DFT results

At the hybrid DFT (HSE06) level, C14H13N5OZn (space group P-1, #2) shows a calculated smallest direct gap of 3.40 eV and a calculated E_gap with SO coupling of 3.40 eV.

According to r2SCAN+rVV10, Rb2LiYSb2 (space group Ibam, #72) has an energy separation between the two highest valence bands of 0.52 eV.

At the DFT (r2SCAN) level, WFe2Pt3 (space group P4/mmm, #123) shows a ⟨V_Bader⟩(W) of 13.3 Å3, a ⟨V_Bader⟩(Fe) of 10.3 Å3 and a ⟨V_Bader⟩(Pt) of 17.5 Å3.

According to DFT (r2SCAN), UCo (space group I213, #199) has a CIE L* of 84, an a* value of 0.00, a b* of 0.00 and a CIELAB chroma of 1.

According to r2SCAN+U, PbMn3(PO4)3 (space group Imma) has a Pugh's ratio B/G of 2.27, a speed of sound (longitudinal) of 6.11 km s⁻¹, a sound velocity v_T (shear mode) of 3.22 km s⁻¹, a Debye velocity of 3.60 km s⁻¹, a Debye temperature of 461 K and a κ_L,min of 1.3 W/m-K.

According to DFT (r2SCAN), Sc3S2 (space group R-3c, #167) has a real part of the dielectric function at 633 nm of -1.6 and an ε_2 at 633 nm of 10.

At the hybrid DFT (HSE06) level, Lu2Ti2O7 (lutetium titanate) (space group C2/m, #12) shows a calculated smallest direct gap of 5.60 eV, a calculated E_gap with SO coupling of 5.54 eV and a calculated direct band gap with SOC of 5.58 eV.

At the DFT (r2SCAN) level, MnCuAl2 (space group P4/mmm, #123) shows an average volume per atom of 13.3 Å³/atom.

At the r2SCAN+SOC level, C28H14Cl2N4 (space group P-1, #2) shows a r2SCAN+SOC band gap of 0.19 eV.

At the r2SCAN+rVV10 level, Cs3SbBr7 (space group P4/mbm, #127) shows an average volume per atom of 39.0 Å³/atom.

According to DFT (r2SCAN), BaGa2As2O7 (space group R32, #155) has a bandgap pressure coefficient α_P of -7.2 meV/GPa, a calculated bandgap volume deformation potential α_V of 0.46 eV, a calculated hydrostatic deformation potential of the lowest direct gap (dE/d ln V) of -0.42 eV and a bulk modulus B of 63.8 GPa.

At the DFT (r2SCAN) level, La3IrAu2 (space group C2/m, #12) shows a bare plasma frequency ω_pl of 3.35 eV, a Fermi velocity v_F (rms) of 4.83 ×10⁵ m/s, a ρ·λ of 22.3 ×10⁻¹⁶ Ω m², a plasma frequency along the direction where it is lowest of 3.28 eV, a maximum plasma frequency of 3.43 eV and a ρλ product along the best axis of 20.6 ×10⁻¹⁶ Ω m².